Computed values

According to GGA-PBE, rhombohedral LaGaIn2O6 (space group No. 146) has a theoretical band gap of 1.82 eV.
At the GFN1-xTB (tight binding) level, tetragonal ordered Ge0.9Si0.1 (space group No. 119) (applied [100]–[001] shear of +2.25%) shows a min. optical phonon freq. at Γ (imag. as negative) of 50.05 cm^-1.
At the r²SCAN level, a free-standing 2D crystal of AlSe shows an ionization potential of 6.04 eV.
At the r²SCAN level, hexagonal close-packed Pt shows an a of 2.734 Å, a c of 4.760 Å, a mass per unit volume of 21.03 g/cc and a ⟨d_NN⟩ of 2.734 Å. When Pt (fc cubic, Fm-3m) is measured, the density is 21.5 g/cm³ (293 K).
At the GGA-PBEsol level, BaAlPb (space group P-6m2) shows a Debye characteristic temperature from elastic data of 201.6 K.
At the PET-OMat-S (machine-learned potential) level, tetragonal Cr3Re (space group No. 123) shows a min. optical phonon freq. at Γ (imag. as negative) of 42.61 cm^-1.
At the PET-OMat-S (machine-learned potential) level, orthorhombic Ni5AuSn2 (space group No. 38) shows a shear modulus (VRH average) of 51.86 GPa and a VRH-averaged elastic modulus E of 139.9 GPa.
At the GGA-PBE level, tetragonal BaSrHf2O6 (space group No. 132) shows a ΔH_f of -3.32 eV/atom.
At the GGA-PBEsol level, orthorhombic MnPO4 (space group No. 63) ((001) plane strained biaxially by -1%) shows a magnetic moment per atom of 0.67 μB per atom.
According to GGA-PBE, monoclinic InGa7P5As3 (space group No. 8) (uniaxially strained by +2% along [010]) has a maximum distance from As to its first-shell neighbors of 2.507 Å and a mean transverse normal strain of -0.438 %.
At the GGA-PBE level, tetragonal Sr3HfSn2O9 (space group No. 123) shows a ΔH_f of -2.58 eV/atom.
At the GGA-PBEsol level, orthorhombic FeSn2 (space group No. 69) shows an a of 5.250 Å, a b of 9.096 Å, a c of 9.114 Å, a mass per unit volume of 8.951 g/cc, a ⟨d_NN⟩ of 2.705 Å and a shortest Fe–neighbor distance in the first coordination shell of 2.625 Å.